Calculated properties

We ran r²SCAN+rVV10 on the reaction O-H* + MgCp2 → O-Mg(C5H5)* + CpH (first ligand exchange) on amorphous SiO$_{2}$ with 4.1 × 10¹⁴ OH groups/cm² (calculated in a cell of 1.45 square nanometers) (remark: one patch of a glass that a learned potential made; the reference surface relaxed to a lower form) and found that its TS bond length of the new H-C bond is 1.39 Å, its TS bond length of the new Mg-O bond is 2.00 Å, its TS bond length of the scissile O-H bond is 1.24 Å, its Mg-C distance at the transition state (a bond that the reaction breaks, shortest of 5) is 2.62 Å, its Mg-C distance at the transition state (a bond that the reaction breaks, longest of 5) is 3.65 Å and its transition-state ν$_{imag}$ (lower bound) is 920 cm⁻¹.
When the reaction S-H* + InMe3 → S-InMe2* + CH4 (first ligand exchange) on zinc-blende ZnS(110), with one H2S for each top Zn, a third of them split into SH and H (1.22 nm² cell) is calculated with r²SCAN+rVV10, the transition-state interatomic distance of the H–C bond made in the reaction is 1.62 Å, the transition-state interatomic distance of the In–S bond made in the reaction is 3.67 Å, the d(S–H) at the TS (bond cleaved) is 1.54 Å, the d(In–C) at the TS (bond cleaved) is 2.33 Å and the lower bound on the magnitude of the imaginary frequency at the transition state is 645 cm⁻¹.
When the reaction O-La(C5H5)2* + H2O → O-La(C5H5)(OH)* + CpH (co-reactant's ligand exchange; following O-H* + LaCp3 → O-La(C5H5)2* + CpH; the grafted La is bonded to one O and two OH of the surface) on hydroxylated hexagonal La2O3(0001), with 10.0 OH per nm² (1.20 nm² cell) is calculated with r²SCAN+rVV10 (remark: the reference surface relaxed to a lower form; the surface rearranged as it relaxed), the transition-state interatomic distance of the H–C bond made in the reaction is 1.31 Å, the transition-state interatomic distance of the La–O bond made in the reaction is 2.48 Å, the d(O–H) at the TS (bond cleaved) is 1.35 Å, the TS bond length r(La–C), shortest of 5 bonds broken in the reaction is 3.15 Å, the length of the longest of 5 scissile La–C bonds in the TS geometry is 4.19 Å and the lower bound on the magnitude of the imaginary frequency at the transition state is 815 cm⁻¹.